{"formula": "Al2PAs", "sg": "Pmn2_1", "xc": "GW (G0W0@PBE)", "theoretical Eg [eV]": 2.42}
{"formula": "TiSe2O6", "sg": "P2_1/c", "xc": "HSE03", "theoretical Eg [eV]": 3.70}
{"formula": "MgTiO3", "sg": "P4mm", "case": "at 5 GPa", "xc": "SCAN", "theoretical Eg [eV]": 3.38, "lab value": "MgTiO3 (R-3) at ambient pressure: band gap 3.7 eV (298 K)"}
{"formula": "Ba2HfZrO6", "sg": "P4/mmm", "xc": "DFT (LDA)", "theoretical Eg [eV]": 3.21}
{"formula": "GeSiO4", "sg": "P-42_1m", "case": "+1.5% axial strain along [001] at fixed cross-section", "xc": "DFT-PBEsol", "theoretical Eg [eV]": 2.69}
{"formula": "KAsF6", "sg": "R-3", "xc": "DFT (LDA)", "theoretical Eg [eV]": 4.75}
{"formula": "ZrMoSe3Te", "sg": "P3m1", "case": "-0.8% (0001) biaxial strain", "xc": "DFT (LDA)", "theoretical Eg [eV]": 0.00}
{"formula": "HgC2Se2", "sg": "Pc", "xc": "RPBE", "theoretical Eg [eV]": 2.12}